Computed values

We ran r2SCAN+rVV10 with HSE06 band edges on cadmium on the tellurium site (Cd_{Te}) in Cd3BeTe4 (P-43m, cubic) and found that its zero phonon line (electron capture at charge +1) is 1.26 eV, its relaxation energy (electron capture at charge +1) is 0.60 eV, its mean phonon energy (electron capture at charge +1) is 20 meV, its lower bound on the Huang Rhys factor (electron capture at charge +1) is 29.5, its classical barrier to nonradiative capture (electron capture at charge +1) is 0.18 eV and its emission peak if radiative (electron capture at charge +1) is 0.66 eV.
We ran DFT-r2SCAN on a (110) slab of Pd21Ge8 (I4_1/a, tetragonal) (terminated by Pd over Ge) and found that its tensile surface stress averaged over directions is 1.8 N/m.
When nitrogen interstitial migration in zinc-blende cadmium telluride (F-43m, cubic) (q=+1, unpaired electrons: 2) is calculated with DFT-HSE06, the migration barrier (in all three dimensions) is 0.91 eV.
When carbon on the phosphorus site (C_{P}) in ordered In0.5Al0.5P (I-42d, tetragonal) is calculated with DFT-HSE06, the transition level above valence band (0/-1) is 0.05 eV and the transition level below conduction band (0/-1) is 2.30 eV.
We ran DFT-r2SCAN on a (001) slab of UPtGa5 (P4/mmm, tetragonal) (terminated by UGa over 2 Ga) and found that its work function is 2.9 eV.
When Cd vacancy in Rb2Cd(SeO3)2 (R-3m) is calculated with DFT-HSE06, the transition level above valence band (0/-1) is 1.06 eV, the transition level below conduction band (0/-1) is 4.39 eV, the transition level above valence band (-1/-2) is 1.21 eV and the transition level below conduction band (-1/-2) is 4.24 eV.
When Mg on Ga's site in defect chalcopyrite ZnGa2Se4 (I-4) (site 2c at 0 0.5 0.25) is calculated with r2SCAN with HSE06 band edges (remark: further charges may be stable), the zero phonon line (electron capture at charge 0) is 2.00 eV, the relaxation energy (electron capture at charge 0) is 0.55 eV, the mean phonon energy (electron capture at charge 0) is 19 meV, the lower bound on the Huang Rhys factor (electron capture at charge 0) is 28.8, the classical barrier to nonradiative capture (electron capture at charge 0) is 0.97 eV and the emission peak if radiative (electron capture at charge 0) is 1.46 eV.
When a (001) slab of NaP15 (P-1, triclinic) (terminated by P over 2 P, 2 P, P and P) is calculated with r2SCAN+rVV10, the cleavage energy is 22.8 meV/Å² and the tensile surface stress averaged over directions is 0.3 N/m.
We ran DFT-r2SCAN on dilute-limit Al incorporation in Zr2Ga3 (Fdd2, orthorhombic) (remark: it replaces Ga; with a chemical potential of -0.53 eV for the replaced atom) and found that its heat of solution from its element is -0.50 eV.
We ran DFT-r2SCAN on the (001) surface of Sr3WO6 (P21/c) (ending in O over 2 Sr, from the bulk band edges) and found that its ionization energy is 4.7 eV.
When InSbS3 (C2/m) is calculated with r2SCAN+rVV10, the layer ionisation energy is 6.04 eV, the layer electron affinity is 4.54 eV, the layer thickness between outermost nuclei is 6.59 Å, the layer strain when freed is -0.2 %, the layer spacing in the crystal is 9.46 Å and the shortest contact between layers is 3.63 Å.
We ran DFT-HSE06 on interstitial H in SrSnO3 (Cmcm) and found that its transition level above valence band (+1/0) is 4.09 eV and its transition level below conduction band (+1/0) is 0.03 eV.
We ran DFT-r2SCAN on the (102) surface of Cu4TiS4 (I-42m) (ending in Cu4TiS4 over Cu4TiS4) and found that its filled surface states above valence top is 0.38 eV, its empty surface states below conduction bottom is 1.05 eV and its tensile surface stress averaged over directions is 0.3 N/m.
When the gallium-gallium pair (Ga_{In}–Ga_{In}) in cubic indium oxide is calculated with DFT-HSE06, the transition level above valence band (+1/0) is 0.57 eV and the transition level below conduction band (+1/0) is 2.04 eV.
We ran DFT-r2SCAN on aluminum interstitial migration in zinc-blende gallium phosphide (q=+3) and found that its migration barrier (in all three dimensions) is 1.18 eV.
When a neutral As vacancy in La4SiAs2Se (P2/m) (site 1g at 0.5 0 0.5, As-rich) is calculated with r2SCAN+rVV10, the unrelaxed formation energy is 3.90 eV.
We ran DFT-HSE06 on the zinc-sodium pair (Zn_{i}–Na_{Zn}) in wurtzite zinc oxide (remark: Na_Zn–Zn_i(+1) has rearranged away from the named sites; a level of Na_Zn may be missing) and found that its binding energy (positive if they attract) (Fermi level at the valence band's top) is 2.36 eV, its binding energy (positive if they attract) (Fermi level at mid-gap) is 2.36 eV, its binding energy (positive if they attract) (Fermi level at the conduction band's bottom) is 2.36 eV and its binding energy (positive if they attract) (between neutral defects) is 4.89 eV.
When C on N's site in La2GaN3 (C2/c) (site 4e at 0 0.99 0.25) is calculated with r2SCAN with HSE06 band edges, the transition level above valence band (+3/0) is 0.85 eV, the transition level below conduction band (+3/0) is 1.78 eV, the transition level above valence band (0/-1) is 1.04 eV and the transition level below conduction band (0/-1) is 1.58 eV.
We ran r2SCAN with HSE06 band edges on a vacant oxygen site (Vac_{O}) in zircon-type ZrSiO4 (remark: further charges may be stable) and found that its transition level above valence band (+2/0) is 3.24 eV, its transition level below conduction band (+2/0) is 3.21 eV, its transition level above valence band (0/-1) is 5.86 eV, its transition level below conduction band (0/-1) is 0.58 eV, its transition level above valence band (-1/-2) is 5.90 eV and its transition level below conduction band (-1/-2) is 0.54 eV.
When As vacancy in CuAu-ordered Ga2AsP (P-4m2) is calculated with r2SCAN with HSE06 band edges, the zero phonon line (electron capture at charge +1) is 1.03 eV, the relaxation energy (electron capture at charge +1) is 0.38 eV, the mean phonon energy (electron capture at charge +1) is 15 meV, the lower bound on the Huang Rhys factor (electron capture at charge +1) is 26.4, the classical barrier to nonradiative capture (electron capture at charge +1) is 0.27 eV and the emission peak if radiative (electron capture at charge +1) is 0.65 eV.
When a (110) slab of strontium orthostannate (P4_2/ncm, tetragonal) (terminated by Sr2SnO4 over O, from the bulk band edges) is calculated with DFT-HSE06, the electron affinity is 1.1 eV.
We ran DFT-r2SCAN on a (110) slab of Nb3P (I-4, tetragonal) (terminated by Nb over Nb, Nb and P) and found that its tensile surface stress averaged over directions is 1.5 N/m.
We ran r2SCAN with HSE06 band edges on silicon on the beryllium site (Si_{Be}) in ordered BeSiAs1.5P0.5 (C2, monoclinic) (at the defect's most favorable μ limit) (remark: further charges may be stable) and found that its formation energy with Fermi level in mid gap is 1.17 eV.
We ran r2SCAN+U on a (011) slab of BaMnFeF7 (P2_1/c, monoclinic) (terminated by F over F, a half-occupied layer of F and BaFeF) and found that its moment within spheres of topmost atoms (Fe) is 3.99 μB and its moment within spheres of topmost atoms (Mn) is 4.10 μB.
We ran DFT-HSE06 on the vacancy-fluorine pair (Vac_{O}–F_{O}) in ordered Hf0.5Zr0.5O2 (Pc, monoclinic) (chemically ordered alloy) (remark: shallow levels aren't counted) and found that its highest stable charge is 3 e and its lowest stable charge is -3 e.
When a (103) slab of Ba2SrO3 (Fddd, orthorhombic) (terminated by Ba2SrO3 over Ba2SrO3, from the bulk band edges) is calculated with DFT-HSE06, the ionization energy is 4.1 eV.
We ran DFT-HSE06 on aluminum on the magnesium site (Al_{Mg}) in antifluorite magnesium silicide (remark: further charges may be stable) and found that its transition level above valence band (+1/0) is 0.56 eV and its transition level below conduction band (+1/0) is 0.00 eV.
We ran DFT-r2SCAN on a (101) slab of barium molybdate (I4_1/amd, tetragonal) (terminated by O over Mo, O and 2 O) and found that its outer atoms move out from slab middle (O) is -0.16 Å.
We ran r2SCAN with HSE06 band edges on Dy on Na's site in KNa2YSi6O15 (Imma) (remark: further charges may be stable; 4f levels left out) and found that its transition level above valence band (+2/0) is 5.67 eV and its transition level below conduction band (+2/0) is 1.04 eV.
We ran DFT-r2SCAN on the (100) surface of SrTm2O4 (Pnma) (ending in half a plane of Sr over O, O, Tm2O, O, O, Tm2O, O, O, 2 Sr and O, from the bulk band edges) (remark: 4f levels left out) and found that its ionization energy is 4.2 eV.
We ran DFT-HSE06 on a random alloy of Mo0.75W0.25Se2 (P63/mmc) and found that its gaps to the conduction edge at other points (K) is 1.59 eV.
We ran r2SCAN+rVV10 on a (112) slab of TlCl2 (I4_1/a, tetragonal) (terminated by Cl over 2 Cl, from the bulk band edges) and found that its ionization energy is 7.5 eV.